First-principles data

Task: estimate the r2SCAN with spin-orbit coupling result for BiCO3 (space group R3m).
Answer: overall uniaxial spin fraction at the conduction band minimum in r²SCAN 55 % and valley splitting at the valence band maximum (r2SCAN) 47 meV